{"compound": "[Ni(CH₃S)(H₂O)₅]+ in water", "system": "octahedral, triplet, ligand bound by 1 thiol S; ligand, in any protonation state: methanethiolate", "method": "B3LYP-D4/C-PCM with 12 explicit outer waters", "mean bond length from Ni to the ligand's thiol S [Å]": 2.422, "mean bond length from Ni to water [Å]": 2.136, "number of hydrogen bonds donated to the outer waters": 10, "number of hydrogen bonds accepted from the outer waters": 6}